Compound; Space group; System; Method; Result; measured
LiIrTe₂; P3̄m1, trigonal; shear strain of +6.75% between the [112̄0] and [11̄00] directions; BEEF-vdW; wavenumber of the lowest-lying optical phonon at the Brillouin zone centre (negative if imaginary) 129.9 cm^-1; -
CN; Pnnm, orthorhombic; -; DFT-r2SCAN; "wavenumber of the lowest-lying optical phonon at the Brillouin zone centre (negative if imaginary) 297.1 cm^-1; average lattice thermal conductivity at 300 K 475.1 W/mK; average lattice thermal conductivity of the isotopically pure crystal at 300 K 485.2 W/mK"; -
AcCuTeO₆; P312, trigonal; -; DFT-r2SCAN; wavenumber of the lowest-lying optical phonon at the Brillouin zone centre (negative if imaginary) 99.79 cm^-1; -
CaPt₃ZnAl; P2/m, monoclinic; -; PET-OMat-S (machine-learned potential); wavenumber of the lowest-lying optical phonon at the Brillouin zone centre (negative if imaginary) 53.37 cm^-1; -
ordered Zn₀.₅Hg₀.₅PbS₂; P4̄2m, tetragonal; constrained to the ZnCd₂HgS₄ lattice; DFT-PBEsol; wavenumber of the lowest-lying optical phonon at the Brillouin zone centre (negative if imaginary) -81.69 cm^-1; -
Ba₂RhPd; R3m, rhombohedral; uniaxially strained by +2.25% along [11̄00], zero transverse strain; DFT-r2SCAN; wavenumber of the lowest-lying optical phonon at the Brillouin zone centre (negative if imaginary) 46.75 cm^-1; -
LiSr2AgO4; P4/mmm; -3% uniaxial strain along [001]; DFT-PBEsol; wavenumber of the lowest-lying optical phonon at the Brillouin zone centre (negative if imaginary) 111.6 cm^-1; -
zinc blende ZnTe; -; shear strain of +3% between the [001] and [110] directions; DFT-r2SCAN; "wavenumber of the lowest-lying optical phonon at the Brillouin zone centre (negative if imaginary) 173.0 cm^-1; one-third of the trace of the high-frequency dielectric tensor 7.863; orientationally averaged refractive index in the long-wavelength limit 2.804"; "unstrained ZnTe (cubic, F-43m): electronic permittivity 7.3 (300 K); unstrained ZnTe (zincblende, F-43m): refractive index 2.72 (at 2870 nm)"